monoclinic Ta4LiO8 in Cm, no. 8 was studied in r2SCAN meta-GGA, where its nearest neighbours (Ta–O) equals 1.94 Å and its nearest neighbours (Li–O) equals 1.96 Å. La5Fe2B6 in R-3m was studied in r2SCAN meta-GGA, where its nearest neighbours (B–B) equals 1.82 Å, its nearest neighbours (Fe–B) equals 2.17 Å, its nearest neighbours (La–B) equals 2.79 Å and its nearest neighbours (La–Fe) equals 3.22 Å. Within r2SCAN+U+rVV10, monoclinic O2Mn2F9 in C2/c, no. 15 is found to have a nearest neighbours (O–O) of 1.13 Å and a nearest neighbours (Mn–F) of 1.73 Å. monoclinic Pd4NiCo in C2/m, no. 12 was studied in r2SCAN meta-GGA, where its nearest neighbours (Ni–Pd) equals 2.58 Å and its nearest neighbours (Co–Pd) equals 2.59 Å. Within r2SCAN+rVV10, Ag3Cl4F in Cc is found to have a nearest neighbours (Ag–F) of 2.19 Å and a nearest neighbours (Ag–Cl) of 2.40 Å. Within r2SCAN meta-GGA, tetragonal Ag2Ca4N in I4_1/amd, no. 141 is found to have a nearest neighbours (Ca–N) of 2.36 Å and a nearest neighbours (Ag–Ag) of 3.12 Å. hexagonal Ti2CBi in P6_3/mmc, no. 194 was studied in r2SCAN meta-GGA, where its nearest neighbours (Ti–C) equals 2.16 Å and its nearest neighbours (Ti–Bi) equals 3.03 Å. triclinic PuNpO6 in P-1, no. 2 was studied in r2SCAN+rVV10, where its nearest neighbours (Pu–O) equals 1.79 Å and its nearest neighbours (Np–O) equals 1.82 Å. rhombohedral CeLa3Cs3S8 in R-3m, no. 166 was studied in r2SCAN+rVV10, where its nearest neighbours (Ce–S) equals 2.75 Å, its nearest neighbours (La–S) equals 2.89 Å and its nearest neighbours (Cs–S) equals 3.53 Å. Within r2SCAN meta-GGA, monoclinic Li4O18 in P2_1/c, no. 14 is found to have a nearest neighbours (O–O) of 1.21 Å and a nearest neighbours (Li–O) of 1.94 Å. ZnMnCrS4 in Imma was studied in r2SCAN meta-GGA, where its nearest neighbours (Zn–S) equals 2.33 Å, its nearest neighbours (Cr–S) equals 2.41 Å and its nearest neighbours (Mn–S) equals 2.43 Å. hexagonal InRhHf in P-62m, no. 189 was studied in r2SCAN meta-GGA, where its nearest neighbours (Rh–In) equals 2.68 Å and its nearest neighbours (Hf–Rh) equals 2.87 Å. Within r2SCAN+rVV10, monoclinic C19H16BrOP in P2_1, no. 4 is found to have a nearest neighbours (C–H) of 1.08 Å, a nearest neighbours (C–O) of 1.35 Å, a nearest neighbours (C–C) of 1.39 Å, a nearest neighbours (C–P) of 1.82 Å and a nearest neighbours (C–Br) of 1.91 Å. orthorhombic CrRb2I2Cl2 in Cmce, no. 64 was studied in r2SCAN+U+rVV10, where its nearest neighbours (Cr–Cl) equals 2.39 Å, its nearest neighbours (Cr–I) equals 2.82 Å and its nearest neighbours (Rb–Cl) equals 3.41 Å. Within r2SCAN meta-GGA, Nb4VSi3 in I4/mcm is found to have a nearest neighbours (Si–Si) of 2.47 Å, a nearest neighbours (V–V) of 2.47 Å, a nearest neighbours (V–Si) of 2.53 Å and a nearest neighbours (Nb–Si) of 2.64 Å. Within r2SCAN meta-GGA, orthorhombic PtLa4Si3 in Pmm2, no. 25 is found to have a nearest neighbours (Si–Si) of 2.52 Å, a nearest neighbours (Pt–Si) of 2.62 Å, a nearest neighbours (La–Pt) of 3.09 Å and a nearest neighbours (La–Si) of 3.14 Å. Within r2SCAN+rVV10, monoclinic CuSrTlCl4 in P2_1/m, no. 11 is found to have a nearest neighbours (Cu–Cl) of 2.23 Å, a nearest neighbours (Sr–Cl) of 2.87 Å and a nearest neighbours (Tl–Cl) of 3.12 Å. Within r2SCAN meta-GGA, U2W3Si4 in P21/c is found to have a nearest neighbours (Si–Si) of 2.53 Å, a nearest neighbours (W–Si) of 2.53 Å and a nearest neighbours (U–Si) of 2.81 Å. Within r2SCAN meta-GGA, orthorhombic AlCo2La6 in Immm, no. 71 is found to have a nearest neighbours (La–Co) of 2.47 Å, a nearest neighbours (Co–Al) of 2.69 Å and a nearest neighbours (La–Al) of 3.13 Å. Within r2SCAN+rVV10, monoclinic ThPdRbS3 in P2_1/m, no. 11 is found to have a nearest neighbours (Pd–S) of 2.34 Å, a nearest neighbours (Th–S) of 2.74 Å and a nearest neighbours (Rb–S) of 3.40 Å. triclinic C16H12F6N2O2Pd in P-1, no. 2 was studied in r2SCAN+rVV10, where its nearest neighbours (H–C) equals 1.08 Å, its nearest neighbours (C–O) equals 1.28 Å, its nearest neighbours (N–C) equals 1.34 Å, its nearest neighbours (C–F) equals 1.35 Å, its nearest neighbours (C–C) equals 1.38 Å and its nearest neighbours (Pd–O) equals 1.98 Å. tetragonal ZnPt4La2Sb3 in P-4m2, no. 115 was studied in r2SCAN meta-GGA, where its nearest neighbours (Pt–Sb) equals 2.59 Å, its nearest neighbours (Pt–Zn) equals 2.61 Å and its nearest neighbours (La–Pt) equals 3.44 Å. La2GaSi2 in Immm was studied in r2SCAN meta-GGA, where its nearest neighbours (Si–Si) equals 2.40 Å, its nearest neighbours (Ga–Si) equals 2.78 Å and its nearest neighbours (La–Si) equals 3.16 Å. Within r2SCAN meta-GGA, NiPd2Se4 in C2/m is found to have a nearest neighbours (Ni–Se) of 2.42 Å and a nearest neighbours (Pd–Se) of 2.53 Å.